Simulation summary

formula & functional & remark & result \\
\hline
decomposition of surface-bound N₂O to surface-bound N₂ and oxygen adatom on Ni(111) & rev-vdW-DF2 & - & N-O distance in the transition state (breaking bond) 1.41 Å; magnitude of the transition state's imaginary frequency (rigid slab) 35 cm-1; net Bader charge on the adsorbate in the transition state -1.12 e; zero-point correction to the forward barrier -0.02 eV \\
reaction NO* → N* + O* on Mo/Si-terminated tetragonal MoSi2(110) & rev-vdW-DF2 & - & N-O distance in the transition state (breaking bond) 1.66 Å; magnitude of the transition state's imaginary frequency (rigid slab) 326 cm-1; net Bader charge on the adsorbate in the transition state -2.04 e; zero-point correction to the forward barrier -0.03 eV \\
the reaction NO* → N* + O* on N/Ti-terminated TiN(100) & rev-vdW-DF2 & - & N-O distance in the transition state (breaking bond) 1.73 Å; magnitude of the transition state's imaginary frequency (rigid slab) 407 cm-1; net Bader charge on the adsorbate in the transition state -1.08 e; zero-point correction to the forward barrier -0.03 eV \\
decomposition of the NO adsorbate to N and O adatoms on silicon-terminated Mo₃Si(110) & rev-vdW-DF2 & the saddle has no imaginary mode on a rigid slab & N-O distance in the transition state (breaking bond) 1.46 Å; net Bader charge on the adsorbate in the transition state -1.63 e; zero-point correction to the forward barrier -0.06 eV \\